| formula | symmetry | method | energy of formation [eV per atom] |
|---|---|---|---|
| SrYNiO4 | Pnma | PBE+U | -2.68 |